Calculated properties

alpha-quartz SiO2 (space group P3221), interstitial Fe, net spin 3 μB at charge +1 and 4 μB at charge 0, in a metastable form at charge +1 by DD-r2SCAN (remark: such values missed their lab check) => vertical photoionization energy (electron release from charge 0) 6.57 eV, vertical emission energy if radiative (hole capture at charge 0) 4.01 eV
clean Ru(0001) surface, reaction C2H5O* + H2O → EtOH + OH* at a full inhibitor layer of ethanol (bound by EtOH → C2H5O* + ½ H2; 5.7 per nm²), 10 Pa gas pressure, 1.57 nm² cell by transition-state theory on rev-vdW-DF2//r2SCAN+rVV10 (remark: r2SCAN+rVV10 missed its lab check on layers' densities and losses) => Arrhenius activation energy of desorption of the gaseous product (250 °C) 0.59 eV, log10 of the rate constant of desorption of the gaseous product in s⁻¹ (250 °C) 12.6
monoclinic zirconia, Mn-on-Zr substitution by DD-RSH-CAM => distance from the Mn atom to its nearest neighbour, O (charge +3) 1.80 Å, displacement of the Mn atom from the lattice site (charge +3) 0.43 Å, distance from the Mn atom to its nearest neighbour, O (charge +1) 1.86 Å, displacement of the Mn atom from the lattice site (charge +1) 0.42 Å, distance from the Mn atom to its nearest neighbour, O (charge 0) 1.85 Å, displacement of the Mn atom from the lattice site (charge 0) 0.31 Å
180° polarization domain wall on (21-30) in wurtzite-structure LiI, kinked IDB*, kink spacing 2½ cells, migrating by kink motion, -3% biaxial strain perpendicular to the polar axis by LDA on r2SCAN+rVV10 geometries (remark: not checked against measurements) => wall energy 44.7 mJ/m², barrier for the whole wall to move one step 32.8 mJ/m²
*CH₂CH + *O → *CH₂C + *OH on Rh(111) by RPBE//rev-vdW-DF2 => activation barrier from the separately adsorbed reactants 1.15 eV
glassy InGaZnO₄, O atom (bonded to 2 Ga and 1 Zn; to 2 Ga and 2 Zn without the defect; 3.35 Å from the defect) at an O vacancy (charge +2; the missing O was bonded to 1 In, 1 Ga and 2 Zn; nearest metals Zn at 1.9 Å, Ga at 2.4 Å, Zn at 2.5 Å, In at 2.6 Å and Ga at 3.4 Å) by r²SCAN (remark: such values missed their lab check; a learned potential made the glass; includes a lasting rearrangement of the glass) => quadrupole coupling C_Q of ¹⁷O -5.07 MHz, field-gradient asymmetry η 0.88
reaction PCl₂(NCO)(g) + e⁻ → PCl(NCO)⁺(g) + Cl(g) + 2e⁻ by PBE0-D3(BJ)//ωB97X-D3(BJ) (remark: not checked against measurements) => thermochemical threshold energy at 0 K 11.55 eV
MoO₂Cl₂ + SiCl₃ → MoO₂Cl + SiCl₄ reaction with all species adsorbed on the Si-terminated (112) surface of the tetragonal phase of MoSi₂ by harmonic transition-state theory on rev-vdW-DF2 (remark: this method missed its lab check on barriers; further bonds break past the saddle) => log10 of the forward rate constant in s⁻¹ (200 °C, per site at unit coverages) -4.4, log10 of the forward rate constant in s⁻¹ (300 °C, per site at unit coverages) -1.5, log10 of the forward rate constant in s⁻¹ (400 °C, per site at unit coverages) 0.5
dication [Zn(NH₃)(H₂O)₅]²⁺ in water, six-coordinate octahedral, total spin 0 by B3LYP-D4/C-PCM with no outer waters => O-H bond length of the most positive H 0.971 Å, zero-point energy 418.0 kJ/mol, coordination number of Zn 6
H-transfer step from adsorbed CH₃NH₂ to the W(110) surface, CH₃NH₂* → CH₃NH* + H* by r2SCAN+rVV10//rev-vdW-DF2 (remark: not checked against measurements) => reaction energy (each species adsorbed separately) -0.96 eV
isolated Ar⁰–Re⁰ atom pair, lowest electronic state found, classical scattering, repulsive part of the potential, Ar projectile on a stationary Re target, lab-frame energy by scalar-relativistic r2SCAN (remark: not checked against measurements) => nuclear stopping cross section (at 121 eV) 150 eV Å², nuclear stopping cross section (at 364 eV) 278 eV Å², nuclear stopping cross section (at 1215 eV) 502 eV Å², nuclear stopping cross section (at 3644 eV) 777 eV Å²
Ce-substituted Pca2₁ HfO₂, 6.25% of cation sites, (111) layer strained biaxially by +1%, random alloy modelled by a single Hf₃₀Ce₂O₆₄ SQS, no domain walls, long axis as 1 and polarization direction as 3, fluorite taken as the nonpolar reference by r2SCAN+rVV10 => clamped-ion piezoelectric constant e33 0.62 C/m², internal-strain part of the piezoelectric constant e33 -2.01 C/m², clamped-ion elastic constant C33 434 GPa
Ti(N(CH3)2)2N adsorbed on N/Ti-terminated TiN(100) by r2SCAN+rVV10//rev-vdW-DF2 (remark: the same calculation in rev-vdW-DF2 missed its lab check) => formation energy (against Ti(s), CH4(g), NH3(g) and H2(g)) 0.77 eV
perovskite SrTiO₃/BaTiO₃ (111) superlattice, 2 and 2 cation planes in turn, stress-free, space group Cm by GGA-PBEsol (remark: not checked against measurements) => lowest zone-center optical phonon (40-atom cell, no LO-TO splitting) 79 cm-1, highest zone-center optical phonon (40-atom cell, no LO-TO splitting) 802 cm-1
the Σ27 (552)[1-10] symmetric tilt grain boundary in CsCl-type IrAl by r²SCAN (remark: a lower structure may exist; may depend on the cell's size) => radius of the largest interstitial hole, to the nearest nucleus 2.13 Å
a-HfO₂ (6.7 OH/nm²), phenylphosphonic acid adsorbed, 10 Pa gas pressure, 1.19 nm² cell by transition-state theory on rev-vdW-DF2//r2SCAN+rVV10 (remark: not checked against measurements; one patch of a glass that a learned potential made) => log10 of the equilibrium fractional coverage by the intact molecule, ignoring reactions (250 °C) 0.0